[DFT-r2SCAN] rock-salt TiN (Fm-3m), (001) surface, 10.5 Å film: density of states within about 0.2 eV of the Fermi level = 0.410 states/eV per atom
[PBE+D3(BJ)] ZrVAs2Cl2 (Pm): density of states within about 0.2 eV of the Fermi level = 0.521 states/eV per atom, spin polarisation near the Fermi level = 66.34 %, largest spin moment on one atom = 0.969 μB
[vdW-DF-cx] Ag2Cd (Immm), (110) surface, 9.8 Å film: density of states within about 0.2 eV of the Fermi level = 0.348 states/eV per atom
[DFT-PBEsol] SrPd2Ge2 (I4/mmm): density of states within about 0.2 eV of the Fermi level = 0.550 states/eV per atom
[DFT (LDA)] WCrN2 (I4mm): density of states within about 0.2 eV of the Fermi level = 0.578 states/eV per atom, mean Fermi velocity = 3.631 10⁵ m/s
[DFT-r2SCAN] TiSi, film, in (100) orientation,, thickness of about 7 Å, with substitution of the outermost Ti by Zr: density of states within about 0.2 eV of the Fermi level = 0.472 states/eV per atom
[DFT-PBEsol] Ru, film, in (111) orientation,, thickness of about 13 Å, with substitution of the outermost Ru by Ni: density of states within about 0.2 eV of the Fermi level = 1.479 states/eV per atom
[DFT-r2SCAN] Ag2InSn, (010) film, about 10 Å thick (on the ordered crystal's own axes), with Al for the outermost In (remark: doubtful): density of states within about 0.2 eV of the Fermi level = 0.382 states/eV per atom
[DFT-r2SCAN] CrB-type NbB (Cmcm): density of states within about 0.2 eV of the Fermi level = 0.226 states/eV per atom, mean Fermi velocity = 6.144 10⁵ m/s
[r²SCAN+D3(BJ)] Mg3RuC4 (Immm): density of states within about 0.2 eV of the Fermi level = 0.352 states/eV per atom
[AM05] Zr2Si (101) (I4/mcm), film thickness 4.1 Å: density of states within about 0.2 eV of the Fermi level = 1.044 states/eV per atom
[vdW-DF] HfZrCN (11-20) (R3m), film thickness 6.5 Å (remark: doubtful): density of states within about 0.2 eV of the Fermi level = 0.500 states/eV per atom
[DFT-PBEsol] K2MoCl6 (111) (Fm-3m), film thickness 11.2 Å: density of states within about 0.2 eV of the Fermi level = 0.609 states/eV per atom, spin polarisation near the Fermi level = 100 %, largest spin moment on one atom = 1.268 μB
[DFT-PBEsol] NiFe (100) (Pmmn), film thickness 3.8 Å: density of states within about 0.2 eV of the Fermi level = 1.095 states/eV per atom, spin polarisation near the Fermi level = -70.47 %, largest spin moment on one atom = 2.921 μB
[vdW-DF-C09] C40 NbSi2 (0001) (P6422), film thickness 6.6 Å: density of states within about 0.2 eV of the Fermi level = 0.902 states/eV per atom
[vdW-DF] TaNbAl6 (010) (C2/m), film thickness 9.6 Å: density of states within about 0.2 eV of the Fermi level = 0.436 states/eV per atom